side-chain bond scission in cyclo[C(CH(CH₂)(CH₃))CHCHC(CH₃)CHCH]* to form cyclo[C(C(CH₂)(CH₃))CHCHC(CH₃)CHCH]* and H* on Ru(101̄5) was studied in RPBE//rev-vdW-DF2, where its reaction barrier measured from the adsorbed reactant equals 0.65 eV. Within rev-vdW-DF2, the reaction SiCl* → Cl* + Si* on Ru/Si-terminated CsCl-type RuSi(110) (remark: this method missed its lab check) is found to have a reaction barrier measured from the adsorbed reactant of 0.82 eV. Within RPBE//rev-vdW-DF2, the reaction COOH* → CO2* + H* on Al/Rh-terminated RhAl(110) is found to have a reaction barrier measured from the adsorbed reactant of 1.18 eV. Within RPBE//rev-vdW-DF2, AlH(CH₃)Cl* → AlHCl* + CH₃* on Al-terminated θ-CuAl₂(001) is found to have a reaction barrier measured from the adsorbed reactant of 0.65 eV and a TS energy vs. gas-phase reactant of -0.54 eV. the reaction Mo(CH2CHCH2)Cp(CO)* → MoCp(CO)* + CH2CHCH2* on Mo(111) was studied in RPBE//rev-vdW-DF2 (remark: further bonds break past the saddle), where its reaction barrier measured from the adsorbed reactant equals 0.41 eV. PH* → H* + P* on hexagonal MoSi₂(101̄1) (Si-terminated) was studied in RPBE//rev-vdW-DF2 (remark: the top lies below the separated reactants or products), where its reaction barrier measured from the adsorbed reactant equals -0.04 eV. Within rev-vdW-DF2, *NbI₂ → *NbI + *I on NbSi₂(101̄2) (Si-terminated) (remark: this method missed its lab check; the surface itself rearranges) is found to have a reaction barrier measured from the adsorbed reactant of 0.41 eV. the reaction Ni(CO)3* → Ni(CO)2* + CO* on Al/Ni-terminated NiAl(110) precovered with 5.3 Al(CH3) per nm² (0.94 nm² cell) was studied in RPBE//rev-vdW-DF2 (remark: the barrier may be too low, as DFT didn't follow the whole path), where its reaction barrier measured from the adsorbed reactant equals 0.30 eV, its transition-state energy relative to the separately adsorbed products equals 1.40 eV and its transition-state energy relative to that on the clean surface, both referenced to the gas phase equals 0.95 eV. NHN* → NH* + N* on the Mo/N-terminated β-Mo₂N(001) surface was studied in rev-vdW-DF2 (remark: this method missed its lab check), where its reaction barrier measured from the adsorbed reactant equals 1.04 eV. Within RPBE//rev-vdW-DF2, the reaction AlClF2* → AlF2* + Cl* on Al-terminated Al3Ti(110) is found to have a reaction barrier measured from the adsorbed reactant of 0.40 eV and a TS energy vs. gas-phase reactant of -1.11 eV. *AlH(CH₃)₂I → *AlH(CH₃)₂ + *I on Al₃Ta(110) (Al-terminated) was studied in rev-vdW-DF2 (remark: this method missed its lab check; the barrier may be too low, as DFT didn't follow the whole path), where its reaction barrier measured from the adsorbed reactant equals 0.40 eV. the reaction OH* → H* + O* on Ir(111) was studied in optB88-vdW//rev-vdW-DF2 (remark: the same calculation in rev-vdW-DF2 missed its lab check), where its reaction barrier measured from the adsorbed reactant equals 0.96 eV.